crystal & space group & system & theory & remark & result \\
\hline
hexagonal AuCoS2 & P63/mmc & (11-20)-oriented surface, thickness t = 6.6 Å & r2SCAN+rVV10 & - & electron affinity (EA) 5.30 eV \\
TiFeCoGa & F-43m & neutral Fe-on-Co antisite, 32-atom cell, from the pure elements & MS-PBEl & doubtful: it includes the strain energy of another functional's geometry & defect formation energy 0.54 eV \\